DFT results

At the PBEsol level, VMnAlC (P-6m2, no. 187) shows an electronic DOS in a window of about ±0.4 eV centered on the Fermi energy of 0.740 states/eV per atom, a spin polarization near the Fermi level of 4.17 % and a maximum site-projected spin moment of 1.173 μB.